Calculated properties

Q: What does transition-state theory on r2SCAN+rVV10 give for the reaction MoCl5 → MoCl4* + Cl* at a full inhibitor layer of butylphosphonic acid (bound by BuPO3H2 → PC4H10O3* + ½ H2; 5.6 per nm²) on TiN (100), bare (surface cell area 1.78 nm², p = 10 Pa) (remark: not checked against measurements; a surface atom is drawn up, over an unknown barrier; from a constrained structure, not a true saddle; the adsorbed precursor is ionized, so this holds only at about one per cell; the final products' energy is unknown; with estimated vibrations)?
A: The log10(r_net / s⁻¹) per site at 250 °C, competing reactions neglected is -44.0, the log10(r_net / s⁻¹) per site at 400 °C, competing reactions neglected is -34.7 and the log10(r_net / s⁻¹) per site at 550 °C, competing reactions neglected is -28.8.

Q: What does transition-state theory on r2SCAN+rVV10 give for the etch step (*O)3Hf(OH) + HF(g) + H2O(g) → (*O)3HfF + H2O(g) + H2O(g) (HF replacing OH, with H2O as the proton's relay; Hf in place of the reacting Si atom) on α-cristobalite SiO2(101) with 4.9 single silanols per nm² (1.63 nm² cell) (remark: this method missed its lab check on barriers; a barrierless path may exist; the products lie above the transition state; the saddle may be that of another motion)?
A: The log10 of the rate constant of crossing the barrier in s⁻¹ (from an intermediate, 25 °C) is 1.5, the log10 of the rate constant of crossing the barrier in s⁻¹ (from an intermediate, 250 °C) is 6.8 and the log10 of the rate constant of crossing the barrier in s⁻¹ (from an intermediate, 600 °C) is 9.6.

Q: What does HSE06+rVV10 on r2SCAN+rVV10 geometries give for lone tungsten atom on a free-standing one-layer 1H-WS2 membrane with a small pore of two neighbouring missing S columns (remark: the same calculation in r2SCAN+rVV10 missed its lab check)?
A: The maximum binding energy over all sites, relative to the free atom (positive = bound) is 5.89 eV, the transition-state energy for penetration relative to the free atom is -3.85 eV, the ΔE at the most stable site, relative to an adatom on the defect-free sheet is -4.54 eV and the ETS for penetration vs. adatom on the pristine sheet is -2.49 eV.

Task: estimate the r2SCAN+rVV10 result for GaMe3 adsorbed on bare hexagonal La2O3(0001) (undissociated, 0.83 molecules/nm²).
Answer: substrate deformation energy E_def,sub 0.14 eV, deformation energy of the adsorbate 0.36 eV, interaction energy of the strained adsorbate and surface in the distortion/interaction analysis -2.35 eV and nonlocal vdW term of the adsorption energy -0.43 eV

Q: What does CCSD(T)//ωB97X-D3(BJ) give for the gas-phase dissociative electron attachment e⁻ + Al(acac) → Al + acac⁻ (acac: acetylacetonato) (remark: not checked against measurements)?
A: The Eth (thermochemical, 0 K) is 2.41 eV.

Q: What does ωB97M-V//r2SCAN+rVV10 give for SiH2I2 adsorbed on the clean β-Ga2O3(010) surface (undissociated, 0.73 molecules/nm²) (remark: not checked against measurements; partly dissociated, with a bond stretched by over 18%; the surface is metastable, as it has a lower form; at best metastable, as a reacted form is lower in r2SCAN+rVV10)?
A: The Ead (negative values indicate attraction to the surface) is -2.01 eV.

Q: What does r2SCAN-D4//ωB97X-D3(BJ) give for the gas-phase dissociative electron attachment e⁻ + Cu(allyl)2 → Cu(allyl)⁻ (rearranged) + allyl (remark: not checked against measurements)?
A: The Eth (thermochemical, 0 K) is 1.01 eV.

Q: What does HSE06 give for an oxygen–zirconium divacancy (V_O–V_Zr) in monoclinic ZrO2 (charge -3, spin 1/2, on the O site with 3 Zr at a mean 2.09 Å, about C1 symmetry, nucleus: Zr with 6 O at 2.05 to 2.27 Å, 3.43 Å from the atom with the most spin) (remark: hardly checked against measurements for such a metal; the orbital term is left out, and may be large; the isotropic part lacks core polarization)?
A: The anisotropic component (A∥ − A_iso)/2 of the ⁹¹Zr hyperfine tensor is -12.3 MHz.

Task: estimate the optB88-vdW//r2SCAN+rVV10 result for the reaction [C5H7O2]* + MoCl5 → Cl* + [C5H7O2]MoCl4* at a full inhibitor layer of acetylacetone (enol) (bound by Hacac → C5H7O2* + ½ H2; 2.7 per nm²) on clean W(110) surface (1.48 nm² surface unit cell) (remark: not checked against measurements; other bonds change too).
Answer: ΔE, separated reactants → adsorbed products -1.48 eV

Task: estimate the r2SCAN+rVV10 result for rutile-phase TiO2 with 1 substitutional Si on the Ti sublattice per 8-formula-unit supercell ((001) thin film, 0% in-plane biaxial strain, C2/m structure, parent rutile axes a ≤ b) (remark: not checked against measurements).
Answer: cell length a 4.539 Å, b lattice parameter 4.539 Å, unit-cell dimension c 2.921 Å, cell volume divided by the number of formula units 30.09 Å3 and largest absolute difference between a cell angle and 90° 0.2 °

Task: estimate the RPBE//r2SCAN+rVV10 result for the reaction Y* + 3 F* + HCOOH(g) → Y vacancy + YF2(HCOO)(g) + HF(g) at a top Y atom (originally bonded to 8 F) on YF3(010) surface (surface unit cell of 1.66 nm²) (remark: r2SCAN+rVV10 missed its lab check on which materials etch).
Answer: overall reaction energy, normalised to the number of atoms removed 3.27 eV

Q: What does RPBE at r2SCAN's lattice give for the beryllium-hydrogen pair (Be_C–H_i) in cubic diamond (C) (charge -1, Cs symmetry, local vibrational mode: the highest of 3)?
A: The harmonic frequency is 2737 cm⁻¹.

Task: estimate the PW6B95-D3(BJ)//ωB97X-D3(BJ) result for an intermediate of the gas-phase ligand exchange Ir(Me-amd)(CO)2 + BH3 → IrH(CO)2 + BH2N(C(CH3)(NCH3))(CH3) (singlet, with both the old and the new bonds; Me-amd: N,N'-dimethylacetamidinate) (remark: not checked against measurements).
Answer: enthalpy at 298 K with respect to the infinitely separated reactants -228.6 kJ/mol

Task: estimate the TASK on r2SCAN geometries result for the P-4m2 phase of Si3Ge with boron substituted for 3.12% of its germanium atoms (3.8×10²⁰ dopants per cm³) (periodically doped ordered alloy, neutral impurities, r2SCAN cell parameters from before doping, excluding SOC) (remark: the same calculation in HSE06 missed its lab check).
Answer: m_opt (pristine host, rigid-band model, equal hole density) 0.295 m_0 and unscreened intraband plasma energy ħω_p of the dopant-free host with the Fermi level rigidly shifted to the same hole density 1.33 eV

Q: What does RPBE//rev-vdW-DF2 give for Pt7Zn12 in Pbam (remark: not checked against measurements)?
A: The ΔHf is -0.48 eV/atom.

Q: What does ωB97M-V//ωB97X-D3(BJ) give for gaseous In(O2CH)3 (name: tris(formato)indium) (remark: not checked against measurements)?
A: The vertical IP is 11.47 eV, the adiabatic ionization energy (rearranged cation) is 10.30 eV, the electron affinity (adiabatic) is 1.26 eV and the anion vertical electron detachment energy (VEDE) is 3.40 eV.

Task: estimate the rev-vdW-DF2 result for MoO(NH2)Cl3 on Mo/N-terminated β-Mo2N(001) (remark: this method missed its lab check).
Answer: ΔE_form, energy zero set by solid Mo and HCl, NH3, H2O and H2 gases -6.94 eV

Task: estimate the HSE06 ΔSCF on r2SCAN geometries result for a carbon-vacancy complex (C_Si–V_Si) in diamond cubic Si in Fd-3m (charge -2, atom: C with 3 Si at 1.86 to 1.87 Å, part of the defect) (remark: such values missed their lab check; the ground state's spin is unsure; one k-point can split like atoms by about 0.3 eV).
Answer: C 1s XPS chemical shift vs. C on the Si site (q = 0) -2.50 eV

Task: estimate the DD-r2SCAN result for a substitutional copper impurity at the hafnium site (Cu_Hf) in ordered Hf0.5Zr0.5O2 in Pc (total spin moment of 3 μB in the +2 charge state and 4 μB in the +1 charge state, with a metastable structure in the +1 charge state) (remark: the same atoms are lower as another defect; one charge is never the lowest (negative U)).
Answer: mass-weighted atomic displacement between the relaxed +2 and +1 charge states 3.13 amu^½ Å and maximum atomic displacement between charge states +2 and +1 0.28 Å

Q: What does HSE06 give for an O atom (bonded to 2 Al at 1.74 to 1.77 Å with an angle of 112°; 4.7 Å into the amorphous Al2O3 from the interface) in a stack of amorphous ZrO2 on amorphous Al2O3 (remark: one small model of the interface)?
A: The IAO partial charge on O in the ground state is -0.91 e.

Q: What does r2SCAN+rVV10 give for the band of the antisymmetric Si-N stretch of NH bonded to two Si (one mode per cell) at the reacting site after the step N-H* + SiMe3Cl → N-SiMe2Cl* + CH4 on β-Si3N4(0001) surface terminated with 6.0 NH2 and 6.0 NH per nm² (1.5 nm² supercell) (remark: such values missed their lab check in r2SCAN+rVV10; the product may have lower forms)?
A: The harmonic vibrational frequency is 1015 cm⁻¹.

Q: What does r2SCAN+rVV10 give for Ti(OiPr)4 adsorbed on bare Ge(100), with buckled dimers (p(2×2)) (coverage 0.39 per nm², intact)?
A: The substrate deformation energy E_def,sub is 0.16 eV, the deformation energy of the adsorbate is 0.48 eV, the interaction energy of the strained adsorbate and surface in the distortion/interaction analysis is -2.48 eV and the nonlocal vdW term of the adsorption energy is -0.74 eV.

Task: estimate the r2SCAN+rVV10 result for Ruddlesden-Popper-type Sr2TiO4 with 1 La and 1 Sc substituting for Sr and Ti, respectively, per 4 formula units (lowest arrangement found, stress-free, space group P1, the ideal Ruddlesden-Popper cell's axes a ≤ b) (remark: not checked against measurements; the cell is polar, so this may be a frozen ferroelectric's response; includes local shifts around the defects).
Answer: ionic polarisation (point-charge model, formal valences) 3.9 μC/cm2

Task: estimate the ωB97M-V//PBE0-D3(BJ) result for the gas-phase reaction Ga(dmae)3 → Ga(dmae)2 + dmae (dmae: 2-dimethylaminoethoxo) (remark: not checked against measurements).
Answer: bond dissociation enthalpy (BDE) at 298 K 406.6 kJ/mol, ΔGr at 298 K and 1 bar 342 kJ/mol, ΔGr at 500 K and 1 bar 296 kJ/mol and ΔGr at 700 K and 1 bar 250 kJ/mol

Q: What does DD-PBE0 give for amorphous indium-gallium-zinc oxide with a cation ratio of In:Ga:Zn = 1:1:2 (remark: a learned potential made the glass; larger cells give narrower gaps)?
A: The computed Eg including tail states is 3.48 eV.

Task: estimate the r2SCAN+rVV10 result for Ruddlesden-Popper Ca2ZrO4 ((001) film at +2% biaxial strain, space group Pbca, the ideal Ruddlesden-Popper cell's axes a ≤ b) (remark: this method missed its lab check; r2SCAN+rVV10 missed a lab check of how strain shifts anatase's soft mode).
Answer: a-axis soft-mode frequency 154 cm⁻¹, soft-mode frequency ωs in the b direction 154 cm⁻¹, wavenumber of the soft transverse optical phonon polarised along c 191 cm⁻¹, relative weight of the soft mode in the phonon part of the permittivity (E ∥ a) 0.14, fraction of the b-axis ionic permittivity due to the soft mode 0.14 and proportion of the ionic dielectric response along c arising from the soft phonon 0.22

Task: estimate the r2SCAN + T-matrix and Boltzmann transport result for a nickel interstitial defect (Ni_i) in cubic BN (charge state +2, 2 unpaired electrons, free-carrier scattering neglected, defect concentration 1 × 10²⁰ cm⁻³) (remark: this method missed its lab check on dopants that give free carriers; the defect's scattering is probably a little low; leaves out scattering by the defect's spin or reorientation; rough, as a distortion around the defect is nearly unstable).
Answer: lattice thermal conductivity κL at 200 K 368 W/(m·K), lattice thermal conductivity κL at 400 K 218 W/(m·K) and lattice thermal conductivity κL at 600 K 195 W/(m·K)

Task: estimate the r2SCAN result for an added nitrogen atom in amorphous Ta4N5 (in one cell, at the highest saddle of the easiest endless path, with nearby atoms N 1.47, Ta 2.04, Ta 2.20, Ta 2.32, Ta 2.49 Å away, without zero-point energy) (remark: not checked against measurements; exchange with the host's own atoms wasn't searched, and may be easier; for H in metallic glasses such barriers are mostly above the measured ones; a learned potential made the glass).
Answer: permeation activation energy (per atom, referenced to gas-phase N2) 2.20 eV and activation energy for diffusion 3.98 eV

Q: What does r2SCAN+rVV10 give for a bilayer of WSSe (S-W-Se from the bottom) on MoSe2 in AbA BcB stacking (sites lettered from the bottom, anions in capitals, strained to a common lattice) (remark: not checked against measurements)?
A: The valence-band maximum (VBM) at Γ vs. vacuum above the slab is -4.761 eV, the layer-projected weight of the valence band maximum (VBM) on layer 1 from the bottom is 47 %, the layer-projected weight of the valence band maximum (VBM) on layer 2 from the bottom is 53 %, the conduction band edge at K with respect to the vacuum level above the slab is -3.640 eV, the fraction of the CBM probability density in layer 1 from the bottom is 0.00 % and the fraction of the CBM probability density in layer 2 from the bottom is 100 %.

Q: What does rev-vdW-DF2 give for Al(acac)Cl2* on Al/Rh-terminated RhAl(110) (acac: acetylacetonate)?
A: The change in zero-point energy upon adsorption is -0.02 eV, the adsorbate net charge from Bader charge analysis is -1.23 e, the ΔΦ upon adsorption (1 adsorbate per 1.77 nm²) is -0.16 eV and the highest-frequency harmonic mode of the adsorbate is 3034 cm⁻¹.

Task: estimate the r2SCAN result for an O atom (bonded to 4 In at 2.08 to 2.26 Å) in amorphous 2:1:1 indium-gallium-zinc oxide (defect-free, melt-quenched sample 3) (remark: such values missed their lab check; a learned potential made the glass; the sign means little, as η is near 1).
Answer: ¹⁷O quadrupole coupling C_Q (eQV_zz/h) 2.28 MHz and η (EFG) 0.98

Q: What does scalar-relativistic PBE0 give for an isolated pair of neutral N and Kr atoms (lowest electronic state found, relative to the separate atoms) (remark: not checked against measurements)?
A: The interatomic potential energy U(r) at r = 2.6 Å is 0.264 eV, the interatomic potential energy U(r) at r = 2.8 Å is 0.125 eV, the interatomic potential energy U(r) at r = 3 Å is 0.055 eV and the interatomic potential energy U(r) at r = 3.25 Å is 0.016 eV.